First-principles data

Q: What does harmonic transition-state theory on optB88-vdW//rev-vdW-DF2 give for the reaction SiH2OH* → SiHOH* + H* on Mo(110) (remark: the same calculation in rev-vdW-DF2 missed its lab check on barriers)?
A: The log10 of the forward rate constant in s⁻¹ (200 °C) is 12.7, the log10 of the forward rate constant in s⁻¹ (300 °C) is 12.9, the log10 of the forward rate constant in s⁻¹ (400 °C) is 13.0 and the log10 of the backward rate constant in s⁻¹ (300 °C, per site at unit coverages) is 8.7.